Simulation summary

Calculations on rhombohedral tetraaluminium tricarbide (R-3m) (temperature: 300, grain: 50, mass of: C, mass: 3.0) with Boltzmann equation in r²SCAN, with C's mass set to 3 yield a r2SCAN Boltzmann-transport lattice thermal conductivity κ_lat at room temperature, averaged over x, y and z, with the mass of one element artificially changed of 47.70 W/(m·K), a largest principal value of the r2SCAN BTE lattice thermal conductivity tensor at room temperature with the mass of one element artificially altered of 48.76 W/(m·K), a κ_lat along the lowest-conductivity axis (T = 300 K, BTE, r²SCAN, mass of one atomic species changed) of 45.57 W/(m·K), a lattice thermal conductivity anisotropy κ_max/κ_min at room temperature with one element's mass changed (BTE, r2SCAN) of 1.07, a κ_lat (avg., isotopically pure, 300 K, r2SCAN-BTE, mass of one element modified) of 47.71 W/(m·K) and a r²SCAN BTE mode-averaged phonon linewidth normalized by frequency at room temperature with mass substitution on one element of 0.71 %.
With isotropic Eliashberg theory in r²SCAN, we obtain for N4NaZr3 (Pm-3m) (spin-orbit: if heavy) a Tc from the isotropic Eliashberg equations using r2SCAN with any SOC correction applied of 2.6 K.
With rev-vdW-DF2, we obtain for Ge2Te3 (C2/m) a mass per unit volume of 5.11 g cm⁻³ and an energy relative to the most stable decomposition products of 132 meV/atom.
Calculations on N4YZr5 (C2/m) with r2SCAN meta-GGA yield a formation energy of -1.54 eV per atom.
With r²SCAN0, of the electrons alone, at long wavelengths, we obtain for AgCd2F5 (Cmcm) a birefringence δ of 0.009 and a n of 1.509.
With r2SCAN meta-GGA, we obtain for the (101) surface of K3Y(BO3)2 (Pnnm) an E_surf of 0.82 J m-2.
In experiments on Be13La (Fm-3c), the density is 2.98 g/cm³ (X-ray density). With r2SCAN meta-GGA, we obtain for Be13La (Fm-3c) a mass per unit volume of 3.01 g cm⁻³, an energy relative to the most stable decomposition products of -81 meV/atom, a cohesive energy of 3.95 eV per atom and a DOS(EF) of 0.19 per eV per atom.
Calculations on BiIn3Te2 (I4/mmm) with r²SCAN+rVV10 yield a modulus of rigidity of 24 GPa and a modulus of elasticity of 62 GPa.
With HSE06+D3, we obtain for O4SnZr (P2/c) an average volume per atom of 11.9 A^3/atom.
Calculations on Ba2O11PrV3 (P2_1/c) with r²SCAN+U yield an average volume per atom of 15.6 A^3/atom.
With r2SCAN meta-GGA, we obtain for Ge8Ni7Pt (P-1) a mass per unit volume of 8.98 g cm⁻³, an energy relative to the most stable decomposition products of 5 meV/atom, a cohesive energy of 4.62 eV per atom and a DOS(EF) of 0.30 per eV per atom.
Calculations on lithium aluminum disulfide (Pna2_1) with r2SCAN meta-GGA yield a formation energy of -1.48 eV per atom.
With r²SCAN+rVV10, harmonic, we obtain for CaS2Zn (Pmn2_1) a r2SCAN frequency of the softest cell-doubling mode (imaginary shown as negative) of 45 cm-1, a largest vibrational wavenumber at the Brillouin-zone centre (r2SCAN, LO shift omitted) of 367 cm-1, a min. optical phonon freq. at Γ (DFT-r2SCAN, neg. if imag.) of 76 cm-1, a r²SCAN mean phonon frequency of 198 cm-1, a r2SCAN zero-point vibrational energy of 36.8 meV/atom and a first phonon band gap edge ratio from r2SCAN (upper/lower, 1 when there is no gap) of 1.
With anisotropic Eliashberg theory in r²SCAN, we obtain for BaGe2Pd (Pmmn) a Tc (anisotropic Eliashberg, r2SCAN) of 0.2 K.
With r2SCAN meta-GGA, we obtain for Se4SnTa2 (Imm2) a transport spin polarization (negative if minority spins dominate) of 0.00 %, a lowest Drude plasma frequency in any crystal direction of 1.01 eV, an intraband plasma frequency maximised over crystal directions of 3.00 eV, a ρ0λ of 39.2 10⁻¹⁶ Ω m², a ρλ along the best axis of 21.2 10⁻¹⁶ Ω m² and a resistivity scaling figure of merit ρ0 × λ (worst axis) of 147.1 10⁻¹⁶ Ω m².
With r2SCAN meta-GGA, we obtain for the bismuth nickel oxide(111) surface (P2_1/c) an electron work function of 5.82 eV.